First-principles data

We ran HISS on interstitial carbon near the interfaces of SiO2 with the two polar faces of 4H-SiC (model 3) (0.6 Å into the amorphous SiO2 from interface 2, the C face, (000-1), of 4H-SiC against SiO2, bonded to 1 C + 1 O at charge +2, bonded to 1 C + 1 H + 2 Si at charge -2) (remark: one site in one model; includes a wider rearrangement of the stack; the defect moves or rebonds away from this site; the same calculation in HSE06 missed its lab check) and found that its effective electron correlation energy, U_eff, of the defect in charge state -1 is 0.40 eV.